At the DFT (PBEsol) level, the band of the C-H stretch of CH3 bonded to N (the 5th highest in wavenumber of 6 such; one mode per cell) at the reacting site after the step Hf(NMe2)4 → Hf(NMe2)3* + NMe2* on AlN(10-10), clean surface (supercell cross-section 0.9 nm²) (remark: not checked against measurements; the product may have lower forms; rough, from few k-points) shows an infrared intensity per cell, sum of the two in-plane polarizations of 17 km/mol. At the rev-vdW-DF2 level, the band of the antisymmetric deformation of SiH3 bonded to Si (4 modes per cell) at the reacting site after the step Si2H6(g) → SiH3* + SiH3* (at two neighbouring top atoms (bare Si and bare Si)) on Si(111) covered with hydrogen except at the reacting site (supercell cross-section 1.2 nm²) (remark: not checked against measurements; the product may have lower forms) shows an IR intensity per cell from the dynamic dipole normal to the surface of 0.2 km/mol. At the DFT (PBEsol) level, the band of the symmetric Ga-C stretch of CH3 bonded to Ga (one mode per cell) at the reacting site after the step Hf-O-H* + GaMe3 → Hf-O-GaMe2* + CH4 (earlier: HfCl4 binds at O-H and loses Cl as HCl, then H2O replaces the grafted group's Cl with OH, releasing HCl (three times)) on α-cristobalite SiO2(101) surface with 4.9 single silanol groups per nm² (supercell cross-section 1.6 nm²) (remark: not checked against measurements; the product may have lower forms; rough, from few k-points) shows an infrared intensity per cell, sum of the two in-plane polarizations of 19 km/mol. According to r²SCAN+rVV10, the band of the O-H stretch of OH bonded to two Zn (one mode per cell) at the reacting site before the step O-H* + MoO2Cl2 → O-MoO2Cl* + HCl on a-InGaZnO4 (6.9 OH/nm²) (supercell cross-section 1.2 nm²) (remark: not checked against measurements; one small patch, and a learned potential made the glass) has an IR intensity per cell from the dynamic dipole normal to the surface of 14 km/mol. According to DFT (PBEsol), the band of the antisymmetric deformation of CH3 bonded to Si (mixed with the umbrella of CH3 bonded to N; 4 modes per cell) at the reacting site after the step SiMe2(NMe2)2 → SiMe2(NMe2)* + NMe2* on bare (-111) surface of monoclinic HfO2 (supercell cross-section 1.3 nm²) (remark: not checked against measurements; the product may have lower forms) has an IR intensity per cell from the dynamic dipole normal to the surface of 2.8 km/mol. At the rev-vdW-DF2 level, the band of the antisymmetric deformation of CH3 bonded to Si (mixed with the antisymmetric deformation of CH3 bonded to N; 4 modes per cell) at the reacting site before the step O-H* + O-SiMe2(NMe2)* → (O)2SiMe2* + HNMe2 (earlier: SiMe2(NMe2)2 binds at O-H and loses NMe2 as HNMe2) on hydroxylated (0001) surface of α-Al2O3 at a bridging OH coverage of 15.3 nm⁻² (supercell cross-section 1.4 nm²) (remark: not checked against measurements) shows an IR intensity per cell from the dynamic dipole normal to the surface of 0.1 km/mol. According to DFT (PBEsol), the band of the C-O stretch of O bonded to C and Ru (the higher in wavenumber of 2 such; one mode per cell) at the reacting site before the step W(CO)5* → W(CO)4* + CO* (earlier: W(CO)6 dissociates at its bond to CO) on pristine Ru(0001) slab (supercell cross-section 1.0 nm²) (remark: not checked against measurements) has an IR intensity per cell from the dynamic dipole normal to the surface of 1.4 km/mol. At the DFT (PBEsol) level, the band of the Hf-N stretch of NH2 bonded to Hf (mixed with the motion of the slab's own bonds; the higher in wavenumber of 2 such; one mode per cell) at the reacting site before the step N-HfCl(NH2)2* + NH3 → N-Hf(NH2)3* + HCl (earlier: HfCl4 binds at N-H and loses Cl as HCl, then NH3 replaces the grafted group's Cl with NH2, releasing HCl (twice)) on β-Si3N4(0001) with 6.0 NH2/nm² and 6.0 NH/nm² (supercell cross-section 1.5 nm²) (remark: not checked against measurements; less sure, as it couples to atoms that were held) shows an IR intensity per cell from the dynamic dipole normal to the surface of 8.1 km/mol. According to DFT (PBEsol), the band of the Si-H stretch of SiH bonded to four Mo (one mode per cell) at the reacting site before the step SiH2* → SiH* + H* (earlier: SiH4 dissociates at its bond to H, then the fragment gives H to the face) on pristine Mo(110) slab (supercell cross-section 1.1 nm²) (remark: not checked against measurements) has an IR intensity per cell from the dynamic dipole normal to the surface of 28 km/mol. At the r²SCAN+rVV10 level, the band of the in-plane vibration of H bonded to three Rh (the higher in wavenumber of 2 such; one mode per cell) at the reacting site after the step H2O → OH* + H* (H2O dissociates at a bond to H) on pristine Rh(111) slab (supercell cross-section 1.0 nm²) (remark: not checked against measurements; the product may have lower forms) shows an IR intensity per cell from the dynamic dipole normal to the surface of 0.0 km/mol.